Computed values

When W replacing Si (W_Si) in 3C-SiC (+1 charge state with 1 unpaired e⁻) is calculated with r2SCAN meta-GGA, the W-C bond length (4 nearest C atoms) is 1.99 Å.

We ran r2SCAN+rVV10 on the band of the Hf-Cl stretch of Cl bonded to Hf (mixed with the Cu-O stretch of O bonded to three Cu and Hf; one mode per cell) at the reacting site after the step HfCl4 → HfCl3* + Cl* on bare Cu2O(111) (1.2 nm² cell) (remark: another termination may be more stable; the product may have lower forms) and found that its average interatomic distance in the bonds that stretch is 2.350 Å and its k_∥ (Cartesian, interatomic, along the bond) is 12.9 eV/Å².

When gaseous Mo(C2Me2)(CO)5⁻ (in loosely held pieces, anion of: (2-butyne)pentacarbonylmolybdenum) is calculated with ωB97M-V//ωB97X-D3(BJ), the spin multiplicity of the ground state is 2.

We ran DD-RSH-CAM on Bi replacing Y (Bi_Y) in trigonal YOF (remark: a charge may not be stable) and found that its ZPL energy for electron capture by the +1 charge state is 6.01 eV, its Franck–Condon shift for electron capture at charge +1 is 1.31 eV, its mean phonon energy of the q → q − 1 electron-capture transition with q = +1 is 64 meV, its lower limit of the Huang-Rhys parameter for electron capture at q = +1 is 20.5, its classical ΔE_b for nonradiative electron capture at charge +1 is 4.20 eV and its peak emission energy E_em for electron capture at charge +1 (if radiative) is 4.70 eV.

We ran r2SCAN+rVV10 on SiH2I2 on fluorinated anatase-phase TiO2(101) with terminal and bridging F densities of 5.2 and 5.2 nm⁻² (adsorbed as the whole molecule, 0.86 per square nanometre) (remark: at best metastable, as a reacted form is lower in r2SCAN+rVV10) and found that its sum of the net atomic Bader charges over the adsorbate is 0.08 e and its vacuum-level change caused by the adsorbate is -0.20 eV.

We ran ωB97M-V//ωB97X-D3(BJ) on the exchange reaction ZrCl4(g) + Ga(CH3)3(g) → Zr(CH3)Cl3(g) + Ga(CH3)2Cl(g) (remark: not checked against measurements) and found that its ΔH of reaction at 298 K is 33.0 kJ mol⁻¹, its reaction Gibbs free energy (T = 100 °C, p = 1 bar) is 25.7 kJ mol⁻¹, its reaction Gibbs free energy (T = 200 °C, p = 1 bar) is 23.2 kJ mol⁻¹, its reaction Gibbs free energy (T = 300 °C, p = 1 bar) is 20.7 kJ mol⁻¹ and its reaction Gibbs free energy (T = 400 °C, p = 1 bar) is 18.1 kJ mol⁻¹.

We ran HSE06 hybrid DFT on Mn replacing Ti (Mn_Ti) in rhombohedral BaTiO3 (chemical potentials referenced to the elemental phases) (remark: a hybrid suits this metal reservoir poorly; not checked against measurements) and found that its defect formation energy at the valence band maximum (q = -2) is 8.83 eV and its defect formation energy at the valence band maximum (q = -3) is 12.37 eV.

When CH2CH(CH2)O* + O* → CH2CH(CH)O* + OH* on Pt(111) is calculated with rev-vdW-DF2 (remark: this method missed its lab check), the E_TS − E_IS, with the reactants adsorbed separately as the initial state is 1.35 eV.

We ran rev-vdW-DF2//r2SCAN+rVV10 on pyridine adsorbed on bare α-Al2O3(1-102) (coverage 0.82 per nm², intact) and found that its E_ads (negative for stable adsorption) is -1.65 eV.

When Pt migration in bulk Rh is calculated with r2SCAN meta-GGA (remark: this method missed its lab check), the energy of Pt in the substitutional position above its ground-state configuration there is 0.00 eV and the energy difference between the substitutional Pt–vacancy pair on Rh sites and the most stable state of Pt there is 1.69 eV.

When an O atom (bonded to 2 Ga and 1 Zn; 2.95 Å from the defect) at interstitial H (charge -1; as H on metal; nearest metals Ga at 1.7 Å, Zn at 1.9 Å, Zn at 2.6 Å, Ga at 3.1 Å and Ga at 3.3 Å) in amorphous 1:4:1 indium-gallium-zinc oxide is calculated with r2SCAN meta-GGA (remark: not checked against measurements; a learned potential made the glass; usually not the lowest form at this charge; without the cell's charged background, about 0.2 eV higher per unit of positive charge; with the core hole its sign may differ), the initial-state oxygen 1s core-electron binding energy minus its mean value in the film without defects is -0.36 eV and the change in the atom's initial-state O 1s binding energy on introducing the defect is -0.17 eV.

When the H interstitial neighboring Zr replacing Hf (H_i–Zr_Hf) in baddeleyite-type HfO2 (charge 0, spin 1/2, about C1 symmetry, nucleus: Hf with 7 O at 2.04 to 2.26 Å, 5.67 Å from the atom with the most spin) is calculated with DD-PBE0 on HSE06 geometries (remark: this charge is never the stable one), the Voronoi spin population of the atom is 0.004 electrons.

When the reaction Ga(OCH3)2* + F* → Ga vacancy + GaF(OCH3)2(g) at a top Ga atom (originally bonded to 6 F) on six-coordinated surface site of GaF3(01-12) (in-plane supercell area: 2.01 nm2) is calculated with RPBE//r2SCAN+rVV10 (remark: not checked against measurements; a state may be metastable), the E_des(etch product) is 2.19 eV.

When an N vacancy near the interface of SiO2 on Si3N4 (model 2) (3-coordinated site (all Si) in amorphous Si3N4, 4.9 Å away from interface 2) is calculated with HSE06 hybrid DFT (remark: one site in one model; not converged with the cell's size; this method missed its lab check), the Hubbard U of the defect level, U_eff, with q = 0 as the middle charge state is -0.61 eV, the Hubbard U of the defect level, U_eff, with q = -1 as the middle charge state is 2.06 eV and the Hubbard U of the defect level, U_eff, with q = -2 as the middle charge state is -0.99 eV.

We ran rev-vdW-DF2 on cleavage of hydrogen from surface-bound CH3CH(CH3)CH3, with CH3CH(CH2)CH3 and H both staying adsorbed, on NiAl(100) terminated by aluminum and found that its r(C···H) of the scissile bond in the transition structure is 1.50 Å, its imaginary frequency of the transition state (magnitude, rigid slab) is 1272 cm-1, its Bader charge on the adsorbate in the transition state (net) is -0.79 e and its zero-point vibrational energy correction to the forward reaction barrier is -0.17 eV.

We ran HSE06 on r2SCAN geometries on an O atom (bonded to 2 Ga and 1 Zn; 3.26 Å from the defect) at interstitial H (charge -1; as H on metal; nearest metals Zn at 1.7 Å, Zn at 1.7 Å, Ga at 2.6 Å, Ga at 3.0 Å and Zn at 3.6 Å) in amorphous 1:3:2 indium-gallium-zinc oxide (remark: such values missed their lab check; a learned potential made the glass; usually not the lowest form at this charge) and found that its ¹⁷O C_Q is -3.89 MHz.

When K on Ti's site in TiSi (space group Pnma) is calculated with PBEsol on r2SCAN geometries (remark: not checked against measurements), the solution energy of K relative to bulk K and bulk Ti is 6.00 eV.

When a surface As atom (bonded to 2 Ga and In, and to C of the adsorbate; 0.4 Å below the adsorbate-free surface's top heavy atom) beside intact adsorbed hexafluoroacetylacetone (enol) on bare In0.5Ga0.5As(110) (coverage 0.69 per nm²) is calculated with HSE06 ΔSCF on r2SCAN+rVV10 geometries (remark: its lab check passed, but had no case like this; the alloy is an ordered stand-in; its calibration, in a metal, may not carry over), the E_B(As 3d5/2) (adsorbate-free surface E_vac = 0, calibrated to one experimental line) is 46.30 eV.

We ran DD-r2SCAN + one-dimensional multiphonon theory with HSE06 coupling on the F interstitial neighboring Hf replacing In (F_i–Hf_In) in Ga1 In1 O4 Zn1 (space group P2/m) (ordered-cation cell, In site, coordination number 6 (O), d_avg = 2.19 Å, M = 1 μB (q = +1), M = 0 μB (q = 0), metastable at q = 0) (remark: from an extrapolated curve; other routes probably dominate; such values missed their lab check badly, and real capture can be far faster) and found that its direct NMP hole capture cross section, 300 K, charge state 0 is 1.3e-17 cm².

We ran r2SCAN meta-GGA on a near-interface Si dangling bond (three O neighbours) with an extra F, SiO2 on Si(111) (within non-crystalline SiO2, 4.8 Å from interface no. 2) (remark: one site in one model; the site was built around H, so may be tight; a lower structure may be missing; not checked against measurements) and found that its defect passivation energy with chemical potentials set by F2 molecules (Fermi energy at Si midgap, negative if exothermic) is -6.26 eV and its energy change on passivation by HF, giving off 1/2 H2, with the Fermi level at the centre of the silicon band gap (negative if energy is released) is -3.44 eV.

When Y replacing Hf neighboring Sr replacing Hf (Y_Hf–Sr_Hf) in ordered Hf0.5Zr0.5O2 (space group Pc) (polar orthorhombic phase, Hf and Zr in alternate (001) planes, charge 0, spin 1/2, about C1 symmetry, nucleus: Zr with 7 O at 2.08 to 2.30 Å, 2.11 Å from the atom with the most spin) is calculated with PBEsol on HSE06 geometries (remark: a lower, rearranged state exists; the isotropic part lacks core polarization), the anisotropic component (A∥ − A_iso)/2 of the ⁹¹Zr hyperfine tensor is 0.21 MHz.

When a shorted capacitor of polar (Pca21) Hf0.5Zr0.5O2 (001) between W(110) electrodes (8 cation planes thick, ordered alloy, bcc W strained to fit the film, abrupt single-domain model, polarization counted from cubic fluorite, with Ta in place of the metal of the electrode's first plane at its top interface, at the top electrode) is calculated with PBEsol with a finer k-mesh on r2SCAN+rVV10 geometries (remark: the same calculation in r2SCAN+rVV10 missed its lab check; includes any change in the interface's bonding), the ferroelectric modulation of the electron barrier height (polarisation away from minus towards the electrode) is -0.06 eV.

When gaseous SeOF (name: fluorooxoselenium) is calculated with binary-encounter-Bethe (BEB) theory on G0W0 levels//ωB97X-D3(BJ) (remark: not checked against measurements), the electron energy at the ionization cross section maximum is 91 eV.

We ran LAK on r2SCAN geometries on an O atom (bonded to 2 In and 2 Zn; 3.02 Å from the defect) at an O vacancy holding one H (charge +1; as H on metal; the missing O was bonded to 2 In and 2 Zn; nearest metals Zn at 2.0 Å, In at 2.1 Å, Zn at 2.1 Å, In at 2.5 Å and Zn at 2.9 Å) in amorphous indium-zinc oxide (1:2 In:Zn) (remark: such values missed their lab check; a learned potential made the glass; the sign means little, as η is near 1) and found that its ¹⁷O C_Q is -2.63 MHz.

When the reaction Ga(CH3)3(g) + H* → Ga(CH3)2* + CH4(g) (exchange with a surface group; the two bonds swap partners) at a surface Ge atom next to Si on 2×1-reconstructed silicon (001) surface passivated with hydrogen (computational cell spanning 2.36 nm^2) is calculated with r2SCAN+rVV10 (remark: not checked against measurements), the activation energy from the adsorbed state is 0.84 eV, the TS energy relative to isolated reactants is 0.37 eV, the transition-state energy relative to the adsorbed products is 1.70 eV and the overall barrier E_b (biggest climb from any state to a downstream state, up to and including desorption) is 0.84 eV.

We ran r2SCAN+rVV10 on a single Co adatom on two layers of pseudomorphic Cu on Ru(0001) (remark: the added element's arrangement is assumed) and found that its energy change upon incorporation by exchange with a surface atom is -0.181 eV.

We ran LAK on r2SCAN geometries on 4H-SiC:Al (P63mc, 0.781% of C sites, [Al] = 3.8×10²⁰ cm⁻³) (periodically repeated neutral dopants, k site coordinated by 4 Si, r2SCAN lattice constants of the pristine host, site symmetry 3m, no SOC) (remark: not checked against measurements; another form is close in energy, and other methods may prefer it) and found that its host-core-aligned shift of the valence band maximum (VBM) with doping is -0.043 eV, its unfolded spectral weight of the valence band maximum is 87 %, its projection of the VBM state onto Al is 0.2 %, its valence-band-edge spin splitting ΔE_v (minority − majority) is 0.005 eV, its doping-induced conduction band edge shift (aligned at the host cores) is 0.011 eV and its spectral weight retained by the conduction band edge is 98 %.

When 2H-WS2 (P63/mmc) with 6.25% of the S atoms replaced by I (2.3×10²¹ cm⁻³) (layered bulk crystal, periodic neutral dopants, pristine r2SCAN+rVV10 cell, no SOC) is calculated with TASK on r2SCAN+rVV10 geometries (remark: not checked against measurements; the sampled k-points may miss some valleys), the penetration of the Fermi level into the conduction band of the impurity-free host with as many electrons in a uniform positive background is 0.220 eV.

When the Ir(111)/Pca2_1-Hf0.5Zr0.5O2(111)/Ir(111) junction in short circuit (6 cation planes thick, ordered alloy, fcc Ir strained to fit the film, abrupt single-domain model, polarization counted from cubic fluorite, with 1/2 N added for each outermost cation at its top interface, polarized away from the top interface) is calculated with PBEsol with a finer k-mesh on r2SCAN+rVV10 geometries (remark: not checked against measurements; includes any change in the interface's reconstruction), the formation energy with respect to the stoichiometric interface and N2 at 0 K, without corrections is 0.28 eV per N added.

When the gas-phase ligand exchange Zn(C2H5)2 + Al(N(CH3)2)3 → Zn(N(CH3)2)(C2H5) + Al(N(CH3)2)2(C2H5) is calculated with collision-limit rate theory on ωB97M-V//ωB97X-D3(BJ) (remark: not checked against measurements; no saddle was found, and the real rate may be far lower; the pair may be trapped as a complex), the log₁₀ of the upper-bound fraction of reactive collisions at 100 °C (infinite-pressure limit) is -5.6, the log₁₀ of the upper-bound fraction of reactive collisions at 200 °C (infinite-pressure limit) is -4.1, the log₁₀ of the upper-bound fraction of reactive collisions at 300 °C (infinite-pressure limit) is -3.2 and the log₁₀ of the upper-bound fraction of reactive collisions at 400 °C (infinite-pressure limit) is -2.6.

We ran HSE06 hybrid DFT on an added Cl atom (bonded to 1 Si at 2.06 Å; 1.4 Å into the amorphous SiO2 from the Si0.75Ge0.25/SiO2 interface at the channel's lower face) at a Si dangling bond (backed by two Ge and one O) with added Cl (charge 0; 0.5 Å into the amorphous SiO2 from the Si0.75Ge0.25/SiO2 interface at the channel's lower face) in a stack of HfO2/SiO2 on Si0.75Ge0.25(001) strained to Si (remark: one small model of the interface; the alloy is an ordered stand-in) and found that its q_Cl (IAO, ground state) is -0.28 e.

We ran DFT (PBEsol) on perfect face-centred cubic Cu (T = 0 K, uniaxial strain along the (513) normal, lateral lattice fixed and shear held at zero, smallest cell, slip excluded) (remark: not checked against measurements) and found that its ideal tensile strength (maximum normal stress) is 23.3 GPa.